According to HSE06, the In2VO5(001) surface (space group Cmcm) (t_film = 10.3 Å) has a largest spin moment on one atom of 0.796 μB.